Simulation summary

Crystal, Space group, System, Theory, Remark, Result
LaNiBi, F-43m, "neutral Bi vacancy, 24-atom cell, from the pure elements", GGA-PBEsol, -, formation energy 3.47 eV
LaCdGa₂Al₄, P4/mmm, -, HSE, -, density of states within about 0.4 eV of the Fermi level 0.291 states/eV per atom
Ta₂W₃C₅, P6̄m2, "neutral W vacancy (site 2 of 2), 40-site supercell", HSE, -, density of states within about 0.4 eV of the Fermi level 0.326 states/eV per atom
h-gallium(II) telluride, -, "Si substituting for Te, dopant: Si, 6.25%", rVV10, -, density of states within about 0.4 eV of the Fermi level 0.108 states/eV per atom
CsInBr₃, R3̄, "(101̄0)-oriented surface, d_slab = 4.7 Å", GAM, doubtful: it includes the strain energy of another functional's geometry, surface energy 0.08 J/m²
titanium(IV) sulfide, I4₁/amd, "Mn substituting for Ti, site fraction 1/8", GGA-PBEsol, -, substitution energy 2.48 eV
Sn₄Sb₂TeSe, Fmm2, "neutral Te antisite on the Sn site (next to 2 Sb, 2 Se and 2 Te), 32-site supercell", r²SCAN, -, mean outward shift of the defect site's first shell of neighbours 0.102 Å; largest shift of a host atom 0.473 Å
InMnF₃, Ama2, -, HSE, not the ground state, formation energy -2.35 eV per atom
LaAuAs, P3m1, "(11-20) surface, 6.6 Å film", HISS, -, work function 3.56 eV
LaCoC2, Cc, -, SCAN, doubtful: it includes the strain energy of another functional's geometry, formation energy -0.36 eV per atom
GaSBr, Pmn2₁, "Pb substituting for Ga, site fraction 1/8", HSE06+D3, -, lattice constant a 3.751 Å; lattice constant b 8.346 Å; lattice constant c 5.354 Å; mean distance from the doped site to its 4 nearest neighbours 2.705 Å; change in volume per atom 4.797 %
Au₅Cu₃, Cmmm, -, r2SCAN+rVV10, -, density of states within about 0.4 eV of the Fermi level 0.275 states/eV per atom
Sc2TaNbO8, C2, "neutral Sc vacancy (site 1 of 2), 24-atom cell", r²SCAN, -, net spin moment of the cell 3 μB; largest spin moment on one atom 0.637 μB
Zn6Cd2SeTe7, Pmm2, -, r²SCAN, -, density 5.604 g/cm³; mean distance to the nearest neighbour 2.638 Å; lattice constant a 4.364 Å; lattice constant b 8.748 Å; lattice constant c 12.34 Å; mean distance from Zn to its 4 nearest neighbours 2.646 Å
Ge₂SSe₃, Cm, "Te substituting for Se (site 3 of 3), dopant: Te, 8.33%", LDA, -, calculated widest gap near the Fermi level 0.746 eV; calculated gap between filled and empty levels 0.746 eV
InGa₃NAs₃, Pm, "neutral Ga vacancy (next to 4 As), 32-atom cell, chemical potentials of the pure elements", PET-MAD-S 1.6 (machine-learned potential), -, formation energy 1.49 eV
MgCoSn, P4/nmm, -, GGA-PBEsol, -, density of states within about 0.4 eV of the Fermi level 0.683 states/eV per atom; spin polarisation near the Fermi level 4.49 %; shear modulus (Hill average) 23.63 GPa; Young's modulus (Hill average) 64.09 GPa; elastic constant C11 126.6 GPa; elastic constant C12 23.84 GPa
LiAgC₂, P6̄m2, "(112̄0)-oriented surface, d_slab = 3.8 Å", r²SCAN, -, mean distance to the nearest neighbour 1.667 Å; distance between the film's outermost nuclei 2.500 Å; shortest distance between two atoms 1.242 Å
KAl₂NbO₆, C2/c, "neutral Nb vacancy, 40-site supercell", AM05, -, net spin moment of the cell 5 μB; largest spin moment on one atom 0.846 μB
CoAl5, P-3m1, "(11-20) surface, 8.4 Å film", EAM (force field), -, surface energy 1.50 J/m²
ScRhGaAl₄, P4/mmm, "In substituting for Al, site fraction 1/16", optB88-vdW, doubtful: it includes the strain energy of another functional's geometry, substitution energy 0.81 eV
CaBe2Ge2-type ThCo₂P₂, -, -, PET-OMat-S (machine-learned potential), -, volume 14.8 Å³ per atom
La4Ni3O8, I4/mmm, -, PBEsol+DMFT, -, largest lasting moment of a d shell in the paramagnet 0.487 μB; largest instantaneous moment of a d shell 1.055 μB
MgHf₁₂In₃, P4/mmm, "Zr substituting for Hf (site 4 of 5), dopant: Zr, 8.33%", HSE, -, density of states within about 0.4 eV of the Fermi level 0.691 states/eV per atom
YZnSbO, P4/nmm, "neutral Sb self-interstitial, 32-atom cell, chemical potentials of the pure elements", GGA-PBEsol, -, formation energy 2.73 eV
Sc₃IrGa₃, C2/m, "neutral Sc vacancy (9-fold site), 42-site supercell", GGA-PBEsol, -, density of states within about 0.4 eV of the Fermi level 0.703 states/eV per atom
SrCa₇Ni₄, P1, -, PET-OMat-S (machine-learned potential), -, transverse speed of sound in a polycrystal 2.121 km/s; elastic Debye temperature 227.4 K
NiAs-type barium monoxide, P6₃/mmc, "(101̄0)-oriented surface, d_slab = 9.7 Å", BLYP, doubtful: it includes the strain energy of another functional's geometry, surface energy 0.67 J/m²
Ba₂CuSi₂O₇, C2/c, -, DD-RSH-CAM, -, calculated gap between filled and empty levels 7.191 eV; largest spin moment on one atom 0.898 μB
In₅AlP₄Sb₂, P3m1, -, AM05, -, calculated gap between filled and empty levels 0.000 eV
PdNi₃, R3̄m, "(112̄0)-oriented surface, d_slab = 5.1 Å", GGA-PBEsol, -, surface energy 2.29 J/m²
Mg₂Al₂S₂Se₃, P3̄m1, "2D sheet, 2-layer", r2SCAN+D3(BJ), -, ionization energy 5.05 eV